DFT results

HSE06 hybrid DFT predicts that phosphorus replacing aluminum (PAl) in 2H-AlN (in its lowest form at each charge) (remark: not checked against measurements) has a relaxation volume (charge 0) of 3.6 Å³, a slope of the formation energy with tensile biaxial strain in the (001) plane (charge 0) of 97 meV/% and a slope of the formation energy with tensile strain under uniaxial stress along [100] (charge 0) of 35 meV/%.
r2SCAN (VASP) gives substitutional Ge on the C site at the (4,4) quadruple Shockley stacking fault on the (0001) plane in hexagonal SiC [P6₃mc] (4H polytype, Zhdanov numbers counted towards the Si face, charge 0) a relaxation volume (far from the fault) of 16.5 Å³.
DD-r2SCAN predicts that a sodium interstitial defect (Naᵢ) in diamond cubic Si (in its lowest form at each charge) has a relaxation volume (charge +1, Fermi level at the valence band top) of 14.6 Å³, a relaxation volume (charge +1, Fermi level at the conduction band bottom) of 11.9 Å³, a slope of the formation energy with tensile biaxial strain in the (001) plane (charge +1, Fermi level at the valence band top) of -114 meV/% and a slope of the formation energy with tensile strain under uniaxial stress along [110] (charge +1, Fermi level at the valence band top) of -54 meV/%.